Q: What does HSE06 give for O substituting for N adjacent to a vacancy on the B sublattice in hexagonal boron nitride (at the measured lattice, charge 0, spin 1, about C2v symmetry, nucleus: B with 3 N at 1.40 to 1.45 Å, 1.4 Å from the atom with the most spin, mean of 2 alike) (remark: in a test radical the isotropic part was over 25% off the all-electron value)?
A: The boron-11 hyperfine tensor eigenvalue closest to zero is 0.77 MHz, the middle ¹¹B hyperfine tensor eigenvalue (ordered by magnitude) is -8.16 MHz, the ¹¹B hyperfine tensor eigenvalue of largest magnitude is -11.7 MHz and the core-polarization contribution to the ¹¹B isotropic hyperfine coupling constant is 0.30 MHz.